Simulation summary

formula & symmetry & case & method & result \\
\hline
Ge$_{2}$SiC & Pmm2, #25 & at a pressure of 5 GPa & DFT (PBEsol) & volume 15.9 Å³/atom \\
ordered ZnS$_{0.5}$Se$_{0.5}$ & P3m1, #156 & - & DFT (PBEsol) & lowest optical phonon at the zone centre (negative if imaginary) 42.29 cm⁻¹ \\